Calculated properties

Task: estimate the PBEsol result for BaCaTl (space group I4mm).
Answer: formation energy -0.3 eV per atom

Task: estimate the r2SCAN result for tetragonal ThGa2B2 (space group #139).
Answer: formation energy 0.0 eV per atom

Q: What does r2SCAN give for tetragonal Mo4Ni3Al5B4 (space group #119)?
A: The formation energy is -0.5 eV per atom.

Q: What does r2SCAN give for Cs2Ge2O3 (space group I213)?
A: The formation energy is -1.6 eV per atom.

Q: What does r2SCAN give for triclinic Sc2ZrO5 (space group #2)?
A: The formation energy is -3.8 eV per atom.

Task: estimate the r2SCAN+rVV10 result for cubic RbTaB6O12 (space group #198).
Answer: formation energy -2.7 eV per atom

Q: What does optB86b-vdW give for InSnSBr (space group Pmn21)?
A: The formation energy is -0.6 eV per atom.

Q: What does r2SCAN+rVV10 give for monoclinic Y8C3I10 (space group #12)?
A: The formation energy is -1.3 eV per atom.

Q: What does r2SCAN give for tetragonal LaCo2Ge2 (space group #139)?
A: The formation energy is -0.5 eV per atom.

Task: estimate the PBEsol result for orthorhombic LiCaCd (space group #62).
Answer: formation energy -0.2 eV per atom

Task: estimate the r2SCAN+rVV10 result for monoclinic Sc2ReC2 (space group #12).
Answer: formation energy -0.6 eV per atom

Q: What does r2SCAN+rVV10 give for La3Sb2Te (space group Immm)?
A: The formation energy is -1.7 eV per atom.